Relaxed structures from a DFT study of interstitial O near the interface of orthorhombic Hf0.5Zr0.5O2(100) on amorphous SiO2

They can include metastable forms and reference structures, such as a clean host or a free molecule. Learned potentials proposed many of the starting structures, and made any amorphous part.

A periodic cell (Hf25O175Si37Zr25, charge +2), relaxed in HSE06:
262
Lattice="11.3069 0 0 0.0483 11.343 0 0 0 25.8547" pbc="T T T"
O 11.211 10.222 0.047
O 2.885 5.969 0.148
O 6.748 1.025 0.193
O 4.973 7.617 0.219
O 7.28 8.813 0.249
O 9.318 1.846 0.296
O 0.348 6.735 0.307
O 4.902 4.084 0.413
O 2.458 10.882 0.368
Zr 2.43 1.786 0.932
Zr 9.129 4.077 0.928
Hf 1.102 4.923 0.914
Hf 3.564 9.242 1.012
Zr 11.296 8.549 1.177
Zr 4.654 5.808 1.264
Zr 6.838 10.644 1.276
Hf 10.473 0.554 1.426
Hf 5.924 2.735 1.36
Hf 8.235 7.353 1.372
O 4.252 1.569 1.796
O 10.921 3.669 1.838
O 8.799 10.704 1.76
O 6.597 6.159 1.861
O 1.861 8.424 1.876
O 7.702 3.282 2.433
O 2.03 3.359 2.432
O 5.322 10.059 2.408
O 0.933 1.044 2.465
O 9.908 7.885 2.54
O 3.229 5.546 2.642
O 8.899 5.562 2.565
O 4.164 7.879 2.63
O 11.032 10.182 2.697
O 6.495 0.973 2.758
O 0.72 6.109 2.924
O 7.492 8.656 2.949
O 5.309 3.985 3.012
O 9.805 1.581 3.112
O 3.015 10.709 3.056
Zr 4.596 0.469 3.6
Zr 0.267 2.795 3.589
Zr 7.068 5.067 3.614
Zr 2.426 7.288 3.572
Zr 9.266 9.648 3.697
Hf 5.647 8.556 3.929
Hf 7.967 1.763 4.007
Hf 3.435 4.027 3.978
Hf 10.312 6.254 3.975
Hf 1.256 10.835 3.978
O 3.512 1.943 4.478
O 10.352 4.194 4.517
O 5.843 6.499 4.457
O 1.257 8.746 4.501
O 8.137 11.06 4.563
O 0.516 1.236 5.049
O 9.586 8.044 5.026
O 5.077 10.304 5.033
O 7.32 3.51 5.057
O 2.767 5.768 5.092
O 1.681 3.505 5.202
O 8.476 5.779 5.182
O 3.949 8.041 5.229
O 6.209 1.245 5.34
O 10.722 10.325 5.314
O 6.98 8.79 5.65
O 4.702 4.216 5.694
O 0.185 6.483 5.7
O 2.471 11.048 5.728
O 9.185 1.97 5.783
Zr 2.297 1.755 6.248
Zr 9.121 4.036 6.245
Zr 4.596 6.296 6.213
Zr 0.084 8.567 6.246
Zr 6.873 10.841 6.263
Hf 8.134 7.383 6.528
Hf 10.363 0.568 6.634
Hf 5.879 2.841 6.619
Hf 1.383 5.088 6.597
Hf 3.655 9.634 6.57
O 6.436 6.198 7.084
O 1.929 8.527 7.12
O 4.148 1.703 7.173
O 10.95 3.944 7.169
O 8.662 10.805 7.262
O 0.827 1.088 7.634
O 9.888 7.919 7.607
O 7.641 3.392 7.72
O 3.164 5.613 7.653
O 5.409 10.196 7.662
O 8.781 5.637 7.783
O 4.294 7.932 7.809
O 2.004 3.355 7.881
O 11.009 10.177 7.916
O 6.542 1.111 7.976
O 0.779 6.23 8.301
O 7.534 8.516 8.282
O 5.271 3.925 8.392
O 3.074 10.764 8.372
O 9.77 1.703 8.49
Zr 2.529 7.381 8.81
Zr 4.717 0.627 8.878
Zr 0.193 2.857 8.89
Zr 6.953 5.191 8.857
Zr 9.209 9.666 8.916
Hf 10.219 6.332 9.081
Hf 5.706 8.649 9.202
Hf 1.234 10.765 9.176
Hf 7.907 1.946 9.33
Hf 3.447 4.018 9.262
O 5.723 6.589 9.646
O 1.27 8.718 9.652
O 10.297 4.284 9.801
O 3.526 1.948 9.904
O 9.655 8.055 10.145
O 0.543 1.171 10.17
O 2.747 5.786 10.205
O 8.414 11.295 10.212
O 8.42 5.941 10.348
O 5.16 10.435 10.286
O 7.292 3.7 10.411
O 6.162 1.417 10.54
O 3.929 8.166 10.478
O 10.815 10.257 10.543
O 1.619 3.478 10.55
O 7.143 9.045 10.779
O 11.33 6.449 10.948
O 4.656 4.285 11.018
O 2.36 10.898 11.088
O 9.061 2.219 11.215
Zr 4.464 6.384 11.405
Zr 0.188 8.439 11.4
Hf 10.185 0.607 11.472
Zr 2.256 1.568 11.482
Zr 9.051 4.305 11.496
Zr 6.646 10.972 11.505
Hf 8.245 7.577 11.715
Hf 1.274 5.16 11.776
Hf 5.924 3.111 12.119
O 6.403 6.456 12.098
Hf 3.442 9.506 12.221
O 1.888 8.276 12.256
O 10.885 3.892 12.455
O 0.405 1.429 12.677
O 9.827 8.488 12.705
O 2.967 5.874 12.757
O 3.627 1.187 12.865
O 8.848 5.92 12.949
O 6.195 1.268 13.028
O 5.202 10.459 13.024
O 4.624 7.794 13.121
O 9.578 10.987 13.065
O 1.942 3.354 13.238
O 7.469 3.957 13.194
O 7.272 8.459 13.332
Si 0.347 2.863 13.432
Si 6.14 7.361 13.49
O 4.609 3.586 13.594
O 0.719 5.862 13.618
Si 4.863 0.579 13.729
Si 9.961 9.633 13.885
O 2.773 10.03 14.027
Si 7.878 5.29 14.129
Si 2.156 6.237 14.203
O 0.234 9.46 14.217
Si 3.21 3.673 14.373
O 6.586 6.214 14.571
O 8.075 1.523 14.756
O 11.107 2.769 14.891
O 2.196 7.638 14.948
Si 1.718 9.191 14.898
O 2.847 5.07 15.101
O 9.028 9.495 15.166
O 7.58 0.619 15.35
O 4.78 0.773 15.332
O 2.94 2.515 15.463
O 8.739 5.081 15.465
O 0.38 0.41 15.968
Si 11.138 1.886 16.25
Si 4.165 1.927 16.343
O 5.176 3.194 16.527
O 9.662 7.377 16.484
O 1.604 9.581 16.467
O 9.626 1.701 16.738
Si 9.193 8.917 16.672
Si 9.453 5.801 16.755
O 10.825 5.02 17.085
Si 0.497 10.57 17.093
O 0.655 2.716 17.349
O 10.39 9.793 17.329
O 7.589 3.161 17.422
O 7.78 9.049 17.473
O 3.713 1.453 17.825
Si 6.097 3.616 17.796
Si 8.783 2.26 17.988
O 8.63 5.648 18.109
Si 11.17 3.861 18.178
O 6.111 5.189 18.202
O 0.896 11.305 18.473
O 8.134 1.012 18.754
O 9.837 3.171 18.823
O 5.587 2.742 19.047
Si 7.088 8.892 18.958
Si 7.362 5.827 19.059
O 5.476 9.037 19.205
Si 4.265 1.859 19.322
O 0.808 4.368 19.34
O 7.34 7.38 19.431
O 1.388 6.912 19.708
O 7.809 9.984 19.898
Si 8.493 0.067 20.008
O 0.57 9.344 20.031
Si 0.353 10.922 19.953
O 4.678 0.525 20.105
O 10.113 11.23 20.077
O 3.316 2.677 20.367
O 7.522 5.013 20.435
Si 1.268 5.457 20.397
O 3.101 8.79 20.467
Si 1.582 8.252 20.59
Si 4.707 8.802 20.635
O 2.72 5.116 20.979
O 1.043 0.387 21.121
O 8.059 0.849 21.323
O 5.148 4.287 21.254
Si 3.62 3.882 21.442
O 5.178 7.438 21.37
O 0.238 5.529 21.647
Si 4.71 0.17 21.691
Si 6.648 4.582 21.721
O 5.131 9.954 21.695
O 1.067 7.96 22.105
O 7.314 3.244 22.309
O 3.295 0.398 22.382
Si 7.277 1.646 22.444
O 5.764 1.094 22.491
Si 1.719 0.606 22.553
O 6.546 5.763 22.828
Si 0.47 6.623 22.819
Si 5.493 6.991 22.89
O 3.39 3.615 23.031
O 1.406 2.075 23.157
O 4.133 6.626 23.673
O 10.416 6.732 23.675
O 6.192 8.197 23.742
O 1.251 10.876 23.67
O 8.081 1.333 23.818
O 1.632 6.204 23.846
Si 2.52 2.798 24.12
Si 2.854 6.901 24.648
O 3.319 1.694 24.976
O 2.693 8.429 25.155
Si 5.904 8.647 25.24
Si 7.937 1.856 25.302
Si 10.203 6.4 25.256
Si 1.152 11.057 25.252
O 1.88 3.531 25.481
O 10.692 4.752 25.519
O 5.231 10.066 25.643
O 7.45 3.358 25.661
O 0.601 1.175 25.792
O 8.657 5.854 25.813
O 9.695 7.942 25.851

A periodic cell (Hf50O349Si74Zr50, charge +1, net moment 1 μB), relaxed in HSE06:
523
Lattice="11.3553 11.343 0 -11.2586 11.343 0 0 0 25.8547" pbc="T T T"
O -1.617 7.978 0.021
O -1.566 19.323 0.027
O -0.105 10.251 0.067
O -0.05 21.593 0.055
O 2.883 5.995 0.172
O -6.347 7.648 0.242
O 4.957 7.642 0.241
O -4.511 12.407 0.18
O 6.791 12.402 0.183
O 2.934 17.344 0.159
O 0.343 6.774 0.326
O -4.036 8.847 0.268
O 7.269 8.841 0.26
O -1.943 13.226 0.296
O 9.36 13.224 0.283
O 0.4 18.122 0.329
O -8.849 10.924 0.383
O 2.452 10.916 0.389
O -6.355 15.474 0.415
O 4.95 15.475 0.416
Hf 1.092 4.962 0.942
Zr -2.195 4.119 0.951
Zr -8.841 13.173 0.952
Zr 2.461 13.17 0.968
Zr -2.137 15.463 0.96
Hf 1.15 16.316 0.963
Hf -7.745 9.294 1.064
Hf 3.559 9.282 1.056
Zr -0.014 8.585 1.21
Zr 0.037 19.933 1.208
Zr 4.65 5.836 1.305
Zr -4.473 10.691 1.286
Zr 6.832 10.683 1.287
Zr 4.695 17.183 1.301
Hf -3.08 7.393 1.407
Hf 10.511 11.941 1.435
Hf -5.34 14.122 1.369
Hf 5.962 14.121 1.369
Hf -3.029 18.738 1.408
Hf -0.797 11.94 1.451
O -0.4 3.709 1.844
O -2.517 10.745 1.764
O 8.791 10.743 1.756
O -7.014 12.957 1.79
O 4.289 12.96 1.801
O -4.719 6.203 1.879
O 1.858 8.459 1.897
O -0.345 15.055 1.86
O -4.667 17.546 1.882
O 1.909 19.802 1.896
O 2.016 3.41 2.436
O -5.985 10.091 2.413
O 5.316 10.094 2.415
O -3.567 14.669 2.442
O 7.734 14.669 2.435
O 0.929 1.091 2.46
O 0.974 12.432 2.481
O 2.064 14.743 2.459
O -2.42 5.608 2.591
O -1.404 7.928 2.568
O -2.371 16.952 2.598
O -1.354 19.272 2.57
O 3.213 5.591 2.671
O -7.151 7.916 2.666
O 4.153 7.921 2.666
O -0.28 10.227 2.707
O 3.246 16.926 2.656
O -0.231 21.572 2.694
O -4.78 12.366 2.751
O 6.525 12.365 2.752
O 0.708 6.153 2.943
O 0.753 17.495 2.946
O -3.819 8.687 2.971
O 7.485 8.695 2.963
O -8.292 10.744 3.035
O -5.962 15.386 3.01
O 5.34 15.387 3.01
O -1.515 1.628 3.104
O 3.011 10.752 3.056
O -1.464 12.971 3.12
Zr 0.254 2.85 3.609
Zr 2.418 7.328 3.619
Zr -6.667 11.855 3.616
Zr 4.641 11.855 3.622
Zr 0.305 14.188 3.627
Zr 2.468 18.669 3.617
Zr -4.25 5.116 3.653
Zr -2.044 9.693 3.73
Zr 9.265 9.696 3.724
Zr -4.201 16.461 3.655
Hf 3.427 4.08 4.018
Hf -1.001 6.299 4.017
Hf -5.657 8.592 3.964
Hf 5.647 8.595 3.966
Hf -10.051 10.881 3.98
Hf 1.253 10.881 3.999
Hf -3.307 13.155 4.027
Hf 7.999 13.156 4.02
Hf 3.476 15.419 4.019
Hf -0.955 17.643 4.022
O -0.962 4.245 4.524
O -5.471 6.537 4.481
O 5.838 6.54 4.483
O 1.258 8.799 4.518
O -3.201 11.105 4.541
O 8.108 11.106 4.536
O -7.756 13.336 4.464
O 3.558 13.334 4.484
O -0.908 15.587 4.54
O 1.308 20.139 4.512
O 0.513 1.285 5.027
O -6.24 10.345 5.03
O 5.067 10.346 5.036
O 2.757 5.82 5.127
O -1.731 8.095 5.06
O 0.56 12.629 5.063
O -3.952 14.904 5.069
O 7.351 14.903 5.061
O 2.806 17.158 5.122
O -1.684 19.438 5.06
O 1.678 3.557 5.225
O -2.832 5.827 5.223
O 1.733 14.893 5.243
O -2.782 17.168 5.227
O -7.353 8.077 5.268
O 3.954 8.082 5.27
O -0.591 10.379 5.292
O -5.068 12.641 5.335
O 6.248 12.637 5.343
O -0.539 21.722 5.273
O 0.185 6.538 5.72
O -4.334 8.83 5.673
O 6.973 8.826 5.67
O -8.831 11.096 5.712
O 2.471 11.097 5.737
O -6.567 15.613 5.71
O 4.741 15.61 5.715
O 0.236 17.876 5.725
O -2.083 13.367 5.772
O 9.226 13.374 5.754
Zr -2.195 4.084 6.293
Zr 4.578 6.346 6.28
Zr 0.075 8.63 6.277
Zr -4.454 10.893 6.282
Zr 6.858 10.888 6.284
Zr -8.969 13.148 6.268
Zr 2.363 13.145 6.294
Zr -2.147 15.426 6.299
Zr 4.627 17.683 6.276
Zr 0.122 19.975 6.269
Hf -3.183 7.43 6.585
Hf -7.665 9.678 6.601
Hf 3.649 9.681 6.615
Hf -0.886 11.976 6.629
Hf 10.41 11.976 6.608
Hf -3.137 18.77 6.591
Hf 1.364 5.143 6.653
Hf -5.389 14.234 6.65
Hf 5.912 14.224 6.66
Hf 1.414 16.481 6.656
O -4.881 6.254 7.116
O 1.923 8.569 7.138
O -4.83 17.581 7.12
O 1.967 19.912 7.138
O -0.362 3.998 7.172
O 8.677 10.847 7.182
O -2.634 10.852 7.195
O -7.131 13.108 7.173
O 4.186 13.098 7.193
O -0.315 15.323 7.194
O 0.819 1.143 7.592
O -1.423 7.977 7.647
O -5.912 10.245 7.649
O -1.366 19.302 7.645
O 3.146 5.669 7.695
O 5.403 10.246 7.656
O 0.883 12.492 7.656
O -3.626 14.778 7.726
O 7.676 14.79 7.72
O 3.194 17.012 7.693
O -2.531 5.701 7.837
O -2.484 17.034 7.848
O -0.227 21.565 7.826
O 1.984 3.405 7.926
O -7.042 7.989 7.869
O 4.272 7.989 7.87
O -0.273 10.233 7.851
O 2.036 14.752 7.943
O -4.745 12.515 7.958
O 6.573 12.514 7.982
O 0.759 6.295 8.336
O -3.794 8.577 8.329
O 7.521 8.583 8.319
O 0.807 17.615 8.348
O -1.536 1.773 8.419
O -8.248 10.839 8.358
O 3.062 10.827 8.384
O -1.484 13.088 8.449
O -6.009 15.307 8.416
O 5.301 15.325 8.415
Zr 0.174 2.893 8.942
Zr -4.357 5.227 8.904
Zr 2.501 7.449 8.874
Zr 9.22 9.745 8.88
Zr -2.103 9.756 8.896
Zr -6.553 12.024 8.896
Zr -4.314 16.56 8.912
Zr 2.541 18.784 8.881
Zr 4.802 11.982 8.955
Zr 0.234 14.247 8.954
Hf -10.094 10.832 9.145
Hf -1.098 6.43 9.171
Hf 1.22 10.849 9.165
Hf -1.049 17.766 9.182
Hf 3.417 4.056 9.33
Hf -5.613 8.693 9.262
Hf 5.71 8.715 9.284
Hf -3.329 13.256 9.339
Hf 3.484 15.408 9.336
Hf 7.983 13.283 9.351
O -5.595 6.625 9.683
O 5.718 6.621 9.684
O 1.224 8.81 9.658
O 1.264 20.123 9.66
O -0.986 4.373 9.822
O -0.939 15.693 9.84
O -3.134 11.249 9.982
O 8.301 11.293 9.969
O -7.748 13.323 9.96
O 3.586 13.327 9.955
O 0.631 1.225 10.102
O 2.737 5.843 10.249
O -1.707 8.171 10.23
O -6.181 10.486 10.226
O 5.171 10.475 10.248
O 0.604 12.572 10.22
O -1.656 19.503 10.228
O 2.79 17.187 10.259
O -2.887 5.987 10.396
O -0.613 10.403 10.386
O -3.929 15.031 10.421
O 7.359 15.067 10.413
O -2.836 17.307 10.407
O -0.547 21.73 10.358
O 3.897 8.211 10.539
O 1.609 3.56 10.615
O -7.408 8.212 10.551
O -5.131 12.824 10.572
O 6.241 12.812 10.633
O 1.674 14.898 10.627
O -4.295 9.003 10.943
O 7.031 8.971 10.937
O 0.019 6.578 11.001
O -6.589 15.66 11.033
O 0.054 17.9 11.016
O -2.142 2.231 11.142
O -9.04 10.859 11.124
O 2.298 10.906 11.137
O -2.081 13.518 11.15
O 4.712 15.658 11.052
Zr 4.467 6.418 11.431
Zr 0.125 8.673 11.433
Zr 0.159 20.019 11.442
Zr -2.253 4.297 11.493
Zr -4.722 10.991 11.524
Zr -9.085 12.913 11.5
Zr 2.318 12.949 11.525
Zr -2.201 15.621 11.507
Zr 4.516 17.764 11.45
Zr 6.754 10.985 11.675
Hf 10.041 11.772 11.662
Hf -0.965 11.914 11.678
Hf 1.242 5.284 11.842
Hf -3.071 7.573 11.825
Hf -3.024 18.908 11.828
Hf 1.301 16.634 11.859
O -4.91 6.421 12.15
Hf -5.355 14.421 12.099
Hf 5.983 14.418 12.118
O 6.389 6.384 12.152
O 1.818 8.28 12.275
Hf -7.992 9.502 12.322
Hf 3.377 9.51 12.297
O 1.845 19.585 12.293
O -0.429 4.014 12.508
O -0.361 15.317 12.523
O 0.278 1.503 12.598
O 8.466 11.135 12.585
O -2.794 11.218 12.639
O 0.507 12.868 12.719
O 3.02 5.834 12.818
O 3.062 17.214 12.834
O -1.415 8.223 12.873
O -7.767 12.387 12.937
O -1.374 19.543 12.879
O -0.299 21.685 12.933
O -2.509 5.848 12.983
O -6.163 10.414 13.036
O -0.349 10.363 12.957
O 3.589 12.449 12.968
O -2.468 17.151 12.984
O 5.167 10.445 13.075
O -5.148 12.591 13.06
O 6.184 12.645 13.149
O -3.822 3.855 13.221
O -6.678 7.774 13.182
O 4.632 7.772 13.155
O -3.803 15.169 13.225
O 1.905 3.295 13.255
O 2.014 14.727 13.291
Si 0.291 2.891 13.404
O -4.004 8.337 13.51
O 7.294 8.3 13.518
O -2.373 12.119 13.486
Si 0.423 14.289 13.48
Si -5.185 7.286 13.566
Si 6.113 7.254 13.561
O -6.706 14.774 13.57
O 4.655 14.846 13.602
Si -6.458 11.874 13.748
O 0.819 5.875 13.761
Si 4.884 11.899 13.791
O 0.866 17.199 13.788
Si -0.935 9.278 14.031
Si -0.938 20.643 14.017
Si -3.47 5.199 14.144
Si -3.439 16.515 14.145
O -8.62 9.899 14.176
O 2.732 9.884 14.156
Si 2.295 6.138 14.311
Si 2.338 17.514 14.331
Si 3.175 3.518 14.372
Si 3.287 14.933 14.408
O -4.791 6.074 14.607
O -4.766 17.384 14.606
O 0.347 8.723 14.803
O 0.341 20.097 14.82
O -0.253 2.702 14.859
O -0.156 14.071 14.917
O -2.069 9.606 15.134
O 9.186 9.608 15.125
O 2.905 4.897 15.157
O 2.571 7.458 15.173
Si 1.916 8.944 15.167
O 3.003 16.31 15.19
O 2.572 18.837 15.197
Si 1.904 20.316 15.191
O -6.469 12.038 15.369
O 4.826 12.048 15.414
O -2.599 5.019 15.486
O -8.382 13.697 15.458
O 2.956 13.762 15.479
O -2.559 16.348 15.482
O -10.917 11.654 15.979
O 0.441 11.66 16.008
Si -0.24 1.793 16.193
Si -0.169 13.13 16.232
Si -7.141 13.177 16.35
Si 4.177 13.207 16.379
O -1.764 7.368 16.462
O -6.196 14.498 16.521
O -1.744 18.708 16.453
Si -2.058 8.956 16.642
O -1.728 12.938 16.604
O 9.562 12.968 16.591
O 5.143 14.513 16.555
Si -2.061 20.295 16.624
Si -1.887 5.783 16.739
O 1.825 9.562 16.677
Si -1.853 17.124 16.732
O 1.812 20.93 16.706
O -0.495 5.024 17.06
O -0.463 16.36 17.068
Si 0.597 10.5 17.156
Si 0.567 21.862 17.154
O 0.562 2.655 17.298
O -3.764 14.416 17.305
O 7.773 9.146 17.422
O -3.478 9.164 17.441
O -0.807 9.689 17.383
O 0.6 13.985 17.363
O 7.561 14.422 17.38
O -0.83 21.043 17.385
Si -5.222 14.923 17.741
Si 6.101 14.936 17.787
O -7.57 12.73 17.851
O 3.731 12.766 17.877
Si -2.562 13.52 17.857
Si 8.776 13.519 17.884
Si -0.201 3.822 18.122
O -2.67 5.58 18.119
Si -0.186 15.167 18.145
O -5.173 16.495 18.143
O -2.643 16.924 18.107
O 6.153 16.512 18.174
O 0.93 11.298 18.524
O -10.512 11.365 18.509
O -1.538 3.1 18.719
O -3.186 12.294 18.686
O 8.205 12.263 18.7
O -1.541 14.451 18.71
Si -4.199 8.925 18.908
Si 7.064 8.915 18.892
Si -3.958 5.821 19.025
O -5.702 14.083 19.031
Si -3.939 17.154 19.004
O 5.606 14.099 19.072
O -5.814 9.058 19.19
O 5.453 9.063 19.188
O 0.69 4.338 19.334
O -3.96 7.393 19.31
O 7.289 7.38 19.292
Si -7.009 13.186 19.326
Si 4.296 13.2 19.354
O 0.691 15.677 19.368
O 1.287 6.902 19.703
O 1.349 18.228 19.696
O 7.784 9.95 19.901
O -3.494 9.973 19.916
Si 0.333 10.94 19.984
O -1.216 11.267 20.039
Si -2.791 11.42 19.981
Si 8.51 11.381 20.012
O 0.658 20.705 20.018
Si 0.366 22.273 19.992
O 0.54 9.362 20.105
O -6.563 11.873 20.128
O 4.737 11.879 20.142
O 10.072 11.176 20.2
O -3.839 5.07 20.442
Si 1.18 5.435 20.379
O -8.192 8.698 20.421
O 3.079 8.734 20.424
O -7.967 14.002 20.365
O 3.343 14.008 20.401
O -3.804 16.405 20.419
Si 1.21 16.776 20.394
Si 1.55 8.232 20.591
Si -6.59 8.789 20.613
Si 4.685 8.798 20.615
Si 1.623 19.567 20.565
O 2.649 5.093 20.919
O 2.672 16.428 20.947
O -10.237 11.743 21.147
O 1.026 11.767 21.166
O -6.172 15.668 21.228
O 5.125 15.706 21.243
O -3.223 12.233 21.282
O 8.011 12.215 21.275
Si 3.568 3.888 21.422
O -6.076 7.449 21.366
O 5.185 7.45 21.363
Si 3.615 15.243 21.45
O 0.204 5.513 21.673
O -6.23 9.942 21.695
O 5.062 9.942 21.702
Si -6.56 11.509 21.709
Si 4.726 11.509 21.722
Si -4.671 15.951 21.7
Si 6.634 15.959 21.714
O 0.23 16.882 21.681
O 1.081 7.93 22.115
O 1.108 19.303 22.085
O -4.011 14.602 22.267
O 7.272 14.594 22.269
O -7.975 11.771 22.386
O 3.303 11.758 22.385
Si -3.995 13.006 22.432
Si 7.277 13 22.439
O -5.487 12.401 22.52
Si -9.551 11.97 22.574
Si 1.733 11.982 22.585
O 5.781 12.406 22.551
Si 0.463 6.611 22.842
O -4.757 17.11 22.83
Si 0.505 17.988 22.837
O -4.793 5.766 22.855
Si -5.819 7.021 22.907
Si 5.469 7.016 22.899
O 3.347 3.645 23.014
O 3.406 14.994 23.043
O 1.383 2.099 23.165
O 1.431 13.456 23.182
O 4.101 6.667 23.669
O -0.896 6.76 23.695
O -10.054 10.896 23.689
O 1.23 10.906 23.699
O 4.157 18.029 23.664
O -0.847 18.122 23.704
O -5.117 8.217 23.766
O 6.176 8.21 23.759
O -3.168 12.742 23.802
O 8.122 12.734 23.797
O 1.623 6.204 23.875
O 1.676 17.586 23.857
Si 2.494 2.833 24.13
Si 2.546 14.179 24.151
Si 2.839 6.93 24.676
Si 2.893 18.291 24.671
O -7.955 13.077 24.976
O 3.348 13.071 24.992
O 2.678 8.458 25.176
O 2.733 19.815 25.179
Si -1.112 6.439 25.283
Si -5.415 8.675 25.267
Si 5.889 8.668 25.262
Si -10.156 11.086 25.272
Si 1.143 11.088 25.284
Si -3.321 13.245 25.3
Si 7.978 13.239 25.296
Si -1.056 17.785 25.289
O 1.861 3.57 25.487
O -0.626 4.794 25.536
O 1.915 14.913 25.512
O -0.567 16.141 25.548
O -6.085 10.099 25.652
O 5.218 10.091 25.65
O -3.807 14.745 25.665
O 7.491 14.74 25.659
O 0.594 1.207 25.792
O -2.66 5.894 25.835
O 0.64 12.551 25.81
O -2.604 17.237 25.84
